First-principles data

Compound & Symmetry & Functional & Result & experimental value \\
\hline
barium digermanide & P4$_{2}$/mmc, no. 131 & DFT (r2SCAN) & density 5.52 g/cm³; energy above competing phases 76 meV/atom; cohesive energy 3.82 eV/atom; states at Fermi level 0.34 per eV per atom & BaGe2 (orthorhombic BaSi2 type, Pnma): density = 5.14 g/cm³ \\
ZrSc$_{2}$As$_{2}$Se$_{2}$ & R3m, no. 160 & r²SCAN+rVV10 & formation energy -1.56 eV/atom & - \\